Crystal & Space group & System & Functional & Remark & Result \\
\hline
AuAg14Bi & Amm2 & neutral Ag vacancy (site 3 of 7), 32-atom cell & r²SCAN & - & density of states within about 0.4 eV of the Fermi level 0.285 states/eV per atom \\
Ag₇Ga₂In₂Sn & Cmmm & - & r2SCAN+SOC & - & density of states within about 0.4 eV of the Fermi level 0.294 states/eV per atom \\
AuCu₆Ga & P-6m2 & V_Cu⁰ defect (site 1 of 2), periodic cell with 24 atoms & r²SCAN & - & mean outward shift of the defect site's first shell of neighbours -0.019 Å; largest shift of a host atom 0.085 Å \\
MgHf4N5 & - & (001) film, about 9 Å thick ({100} on the underlying cubic axes), with Ca for the outermost Mg & GGA-PBEsol & - & mean distance to the nearest neighbour 2.145 Å; height between the outermost atoms 7.338 Å; distance from a replaced site to the nearest atom of the rest of the film 2.344 Å \\
Ti2Nb & - & (001) film, about 13 Å thick & GGA-PBEsol & - & work function 3.42 eV \\
Fe₅MnPdPt & Amm2 & Ag_Pd defect, substitution level 1/4 & r²SCAN & - & lattice constant a 3.027 Å; lattice constant b 8.436 Å; lattice constant c 8.339 Å; mean distance from the doped site to its 14 nearest neighbours 2.769 Å; change in volume per atom 0.502 % \\
Co₂O₇P₂(010) & P2₁/c & 9.7 Å thick film & r²SCAN & not the ground state & electron affinity 4.65 eV \\
HfGeO4 & P4/nbm & neutral Ge vacancy, 48-atom cell, from the pure elements & r²SCAN & - & defect formation energy 11.89 eV \\
MoS₂Te₂W & - & nanosheet & HSE & doubtful & electron affinity 3.19 eV \\
InScTe₃ & Cmc2₁ & nanosheet, 2L & HSE & - & electron affinity 4.38 eV \\
MgY3Ni8 & Cm & neutral Y vacancy (next to 12 Ni and 4 Y), 36-atom cell, from the pure elements & r²SCAN & - & defect formation energy 1.22 eV \\
Ag₂GeHgTe₄(100) & I-42m & 9.5 Å thick film & HSE12s & - & electron affinity 5.06 eV \\
AlPt₃Sc₂ & R-3m & - & r²SCAN & - & lattice constant a 5.404 Å; lattice constant c 12.02 Å \\
IrPt₈ & I4/mmm & - & PET-MAD-S 1.6 (machine-learned potential) & - & volume 15.2 Å³ per atom \\
AuNSr₂(11-20) & R-3m & 5.7 Å thick film & HISS & - & ionization potential 3.02 eV \\
Hf₂In₃Ti₄ & C2/m & In_Ti⁰ defect (next to 2 Hf, 4 In and 6 Ti), periodic cell with 27 atoms & GGA-PBEsol & - & density of states within about 0.4 eV of the Fermi level 0.907 states/eV per atom \\
Cu8GaAl2 & P-1 & - & vdW-DF-C09 & - & density of states within about 0.4 eV of the Fermi level 0.262 states/eV per atom \\
AlTi₂W & Fm-3m & Nb_Ti defect, substitution level 1/16 & TM & - & density of states within about 0.4 eV of the Fermi level 0.653 states/eV per atom \\
FeNi₅PdPt & Pmmm & Pt_Pd⁰ defect, 32-site supercell, all Δμ = 0 relative to the elemental phases & GGA-PBEsol & - & defect formation energy -0.30 eV \\
Mo₂Nb₂S₅Se₃ & P1 & - & r2SCAN+D3(BJ) & - & lattice constant a 3.308 Å; lattice constant b 5.724 Å; lattice constant c 12.89 Å \\
P₃Pd₇ScSr₂ & I-4m2 & - & HSE & - & density of states within about 0.4 eV of the Fermi level 0.317 states/eV per atom \\
CoCu₆Ni₄Ru & Cm & - & HSE & doubtful & net moment 0.55 μB per atom \\
La₂Nb₂O₅S₂ & I4/mmm & Bᵢ⁰ defect, 33-site supercell, all Δμ = 0 relative to the elemental phases & PET-MAD-S 1.6 (machine-learned potential) & - & defect formation energy 2.05 eV \\
AgMgSr₆(100) & I4/mmm & 14.3 Å thick film & r²SCAN & - & density of states within about 0.2 eV of the Fermi level 1.152 states/eV per atom \\